We ran optB88-vdW on rev-vdW-DF2 geometries on an ordered monolayer of the carboxylic acid C13H26O2 (R-COOH → RCOO* + ½ H2, R = dodecyl) on pristine (110) facet of Mo (2-molecule cell, 4.09 molecules/nm²) (remark: not checked against measurements; noisy by about 0.05 eV) and found that its surface work function prior to functionalisation is 4.85 eV. We ran optB88-vdW on rev-vdW-DF2 geometries on an ordered monolayer of the phosphonic acid C4H11O3P (R-PO(OH)2 → RPO3* + H2, R = butyl) on pristine (111) facet of Cu (2-molecule cell, 5.21 molecules/nm²) (remark: not checked against measurements; noisy by about 0.05 eV) and found that its surface work function prior to functionalisation is 5.08 eV. We ran BEEF-vdW on rev-vdW-DF2 geometries on an ordered monolayer of the thiol C6H6S (R-SH → RS* + ½ H2, R = phenyl) on pristine (111) facet of Ag (1-molecule cell, 3.47 molecules/nm²) (remark: not checked against measurements) and found that its surface work function prior to functionalisation is 4.68 eV. We ran optB88-vdW on rev-vdW-DF2 geometries on an ordered monolayer of the thiol C12H26S (R-SH → RS* + ½ H2, R = dodecyl) on bare Au(111) (5.49 molecules per nm², 2 per cell) (remark: not checked against measurements; noisy by about 0.05 eV; without the herringbone reconstruction) and found that its surface work function prior to functionalisation is 5.49 eV. We ran optB88-vdW on rev-vdW-DF2 geometries on an ordered monolayer of the carboxylic acid C19H38O2 (R-COOH → RCOO* + ½ H2, R = octadecyl) on bare Ta(110) (3.72 molecules per nm², 2 per cell) (remark: not checked against measurements; noisy by about 0.05 eV) and found that its surface work function prior to functionalisation is 5.00 eV. We ran optB88-vdW on rev-vdW-DF2 geometries on an ordered monolayer of the phosphonic acid C12H24F3O3P (R-PO(OH)2 → RPO3H* + ½ H2, R = 12,12,12-trifluorododecyl) on bare Ru(0001) (4.54 molecules per nm², 2 per cell) (remark: not checked against measurements; noisy by about 0.05 eV) and found that its surface work function prior to functionalisation is 5.32 eV. When an ordered monolayer of the carboxylic acid C9H18O2 (R-COOH → RCOO* + ½ H2, R = octyl) on bare (100)-oriented TiN surface (2-molecule cell, 3.2 molecules/nm²) is calculated with optB88-vdW on rev-vdW-DF2 geometries (remark: not checked against measurements; noisy by about 0.05 eV), the surface work function prior to functionalisation is 3.19 eV. We ran optB88-vdW on rev-vdW-DF2 geometries on an ordered monolayer of the phosphonic acid C12H27O3P (R-PO(OH)2 → RPO3* + H2, R = dodecyl) on pristine (0001) facet of Co (1-molecule cell, 3.81 molecules/nm²) (remark: not checked against measurements; noisy by about 0.05 eV) and found that its surface work function prior to functionalisation is 5.23 eV.